First-principles data

We ran r²SCAN ΔSCF on r²SCAN+rVV10 geometries on a surface Si atom (bonded to Cl and 2 Si, and to B of the adsorbate; 1.9 Å below the adsorbate-free surface's top heavy atom) beside reacted BH3 (inserted into a surface Si-Si bond) on Cl/Si(100)-(2×1) (1 ML, one Cl per dimer atom) (coverage 0.85 per nm²) (remark: its lab check passed, but had no case like this; other products may be lower) and found that its EB(Si 2p3/2) (adsorbate-free surface E_vac = 0, calibrated to one experimental line) is 105.49 eV, its EB(Si 2p3/2) − EB(substrate Si 2p3/2) is 0.57 eV, its Si 2p3/2 XPS shift due to initial-state effects, measured from the substrate's own peak is 0.17 eV and its final-state contribution to the Si 2p3/2 core-level shift relative to the substrate peak is 0.40 eV.
When the reaction O-H* + GaMe3 → O-GaMe2* + CH4 (first ligand exchange) on hydroxylated wurtzite ZnO (10-10) with terminal OH, bridging OH and H2O densities of 3.0, 3.0 and 3.0 nm⁻² respectively (1.34 nm² cell) is calculated with ωB97M-V//r²SCAN+rVV10 (remark: not checked against measurements), the E_ads before reaction (negative = bound) is -1.01 eV, the ΔE_rxn from the separated reactants to the separated products is -2.10 eV, the reaction energy from separated reactants to adsorbed products, before desorption is -2.34 eV and the ΔE_des of the gaseous product is 0.24 eV.
When Al(CH3)3Cl* → Al(CH3)2Cl* + CH3* on Ni(111) is calculated with harmonic transition-state theory on rev-vdW-DF2 (remark: this method missed its lab check on barriers; a bond is so stretched that an adsorbate may be little more than its pieces; only an estimate, as no saddle converged), the log10 of the forward rate coefficient in s⁻¹ at 200 °C is 12.2, the log10 of the forward rate coefficient in s⁻¹ at 300 °C is 12.2 and the log10 of the forward rate coefficient in s⁻¹ at 400 °C is 12.2.
When a Zn atom (bonded to 4 O at 1.95 to 1.99 Å) in indium zinc oxide (amorphous, 1 In per 5 Zn) (defect-free, quenched sample 3) is calculated with HSE06 on r²SCAN geometries (remark: such values missed their lab check; a learned potential made the glass), the zinc-67 quadrupolar coupling C_Q is 19.5 MHz.
When HfF3-NH2 dissolved in water (before any attack on the bond shown by the dash) is calculated with ωB97M-V/SMD//B3LYP-D4, the Hf-N WBO (bond to leaving group) is 1.01, the IAO net charge q(Hf) of the central atom is 2.04 e, the IAO charge on the leaving N is -1.00 e, the HOMO level is -9.824 eV and the ε_LUMO (orbital may be diffuse) is 0.682 eV.
When vacancy-mediated migration of bismuth in Al1 Ni1 in Pm-3m (starting from Bi on Ni's site and a vacancy of Ni, whose lowest pair has Bi moved to Al's site) is calculated with RPBE on r²SCAN geometries (remark: not checked against measurements; may not be converged with the cell's size; the host rearranges differently round the pair and the lone vacancy), the vacancy–solute binding energy, positive for attraction is 0.65 eV.
When an oxygen-for-selenium substitution paired with a niobium-for-tungsten substitution in 2H-WSe2 (2H polytype, at the measured lattice, charge -1, Cs symmetry, local vibrational mode: the 3rd highest of 5) is calculated with DFT-PBEsol, the harmonic vibrational frequency is 471 cm⁻¹.
We ran LAK ΔSCF on r²SCAN geometries on an In atom (with a share of the trapped electrons; neighbours O at 2.18, 2.22, 2.31, 2.40 and 2.51 Å; nearest metal Ga at 2.86 Å; 1.98 Å from the defect) at an O vacancy with one H 2.1 Å away (charge -1; as H on metal; the missing O was bonded to 2 In and 1 Ga; the metals nearest to the vacant site are Ga at 1.6 Å, In at 2.0 Å, In at 2.2 Å, In at 3.7 Å and Ga at 3.7 Å) in indium gallium oxide (amorphous, 1 In per 1 Ga) (remark: not checked against measurements; a learned potential made the glass; it may ionize in a larger cell; metals trap two of the electrons, and in HSE06 such forms are almost never as stable as charge +1; without the cell's charged background, about 0.2 eV higher per unit of positive charge) and found that its XPS chemical shift ΔEb of the In 3d level relative to its mean in the defect-free film is -0.23 eV.
We ran PBE0-D3(BJ) on r²SCAN+rVV10 geometries on one triplet O2 molecule in amorphous phase of Al3O3N (at one cell's bottleneck, centred 1.4 Å from the nearest atom of the undisturbed glass, closest contact O to Al 2.03 Å) (remark: not checked against measurements; a learned potential made the glass; bonds of the glass change; the search can miss sites where the gas takes an electron or reacts; for the intact gas, which may also react with the glass; the gas reacts beyond the saddle; the gas is partly an ion, which semilocal DFT favours; some of the gas's spin passes to the glass) and found that its activation energy for permeation, from the gas phase to the top of the easiest path through the glass is 4.58 eV.
When an In atom (with a share of the trapped electrons; neighbours O at 2.11, 2.14, 2.26 and 2.27 Å; nearest metal In at 3.11 Å; 1.75 Å from the defect) at an O vacancy with one H 3.1 Å away (charge -1; as H on metal; the missing O was bonded to 4 In; the metals nearest to the vacant site are In at 1.7 Å, In at 1.9 Å, In at 2.2 Å, In at 3.1 Å and In at 3.7 Å) in a-InGaZnO (In:Ga:Zn = 10:1:1) is calculated with HSE06 on r²SCAN geometries (remark: such values missed their lab check, which had only other elements; a learned potential made the glass; it may ionize in a larger cell; metals trap two of the electrons, and in HSE06 such forms are almost never as stable as charge +1), the ¹¹⁵In C_Q is 333 MHz and the η (EFG) is 0.76.
We ran RPBE on rescaled rev-vdW-DF2 geometries on inward transport of carbon atoms at the (0001)-oriented titanium surface (1.9 C atoms/nm², from its most stable site up to 2.15 Å deep to that 2.15 to 4.3 Å deep) (remark: the same calculation in rev-vdW-DF2 missed its lab check; magnetic, but relaxed without spin; a whole plane shifted sideways, so it may depend on the slab's size) and found that its zero-point-exclusive overall barrier height is 1.43 eV.
We ran r²SCAN+rVV10 on rescaled r²SCAN geometries on the V_W–He complex in Si2 W1 in I4/mmm (He next to 10 Si and 4 W, including the vacancy's formation, He taken from He gas, removed W referred to the pure element) (remark: not checked against measurements; vacancy energies converge slowly with the cell's size in this crystal) and found that its dissolution energy neglecting zero-point vibrations is 4.63 eV and its energy of solution corrected for zero-point vibrations using r2SCAN frequencies is 4.74 eV.
When sulfur on a lattice site paired with indium on a lattice site in alpha-Ge (in its lowest form at each charge) is calculated with hybrid DFT (HSE06) (remark: one charge would lose its carrier to a band), the acceptor ionization energy (0/-1) is 0.74 eV, the pressure coefficient of the (0/-1) transition level relative to the valence band maximum is -10 meV/GPa and the pressure coefficient of the depth of the (0/-1) charge transition level below the conduction band edge is 61 meV/GPa.
We ran HSE06 on r²SCAN geometries on an O atom (bonded to 1 In and 2 Ga; 1.59 Å from the defect) at interstitial H (charge +1; as a hydroxyl; nearest metals Zn at 2.3 Å, In at 2.4 Å, Ga at 2.6 Å, In at 2.6 Å and Ga at 2.8 Å) in a-InGaZnO (In:Ga:Zn = 1:2:1) (remark: such values missed their lab check; a learned potential made the glass) and found that its C_Q (e²qQ/h) of ¹⁷O is 3.97 MHz.
When a missing oxygen atom paired with a nitrogen-for-oxygen substitution in baddeleyite-type HfO2 (on the O site with 4 Hf neighbours at a mean 2.20 Å and the O site with 3 Hf neighbours at a mean 2.08 Å, net spin 1 μB at charge +2 and 0 μB at charge +1, in a metastable form at charge +2) is calculated with HISS (remark: one charge is never the lowest (negative U); such values missed their lab check), the PL FWHM (0 K, electron capture, initial charge +2) is 0.54 eV.
When Ir replacing Ru at the coherent twin interface with (111) twin plane in Ru in Fm-3m is calculated with PBEsol on r²SCAN geometries (remark: not checked against measurements), the segregation energy at the site closest to the fault plane (negative = bound) is 0.134 eV and the E_seg at the most stable site near the fault, negative for binding is 0.004 eV.